At the LDA level, W3TaS7Se (P3m1) shows a D(E) averaged from about 0.4 eV below to about 0.4 eV above E_F of 0.180 states/eV per atom.
At the LDA level, In₂NiAg₂Cu₇ (Pmm2, #25) (in the unit cell of Pt₂NiAg₂Cu₇) shows a D(E) averaged from about 0.4 eV below to about 0.4 eV above E_F of 0.349 states/eV per atom.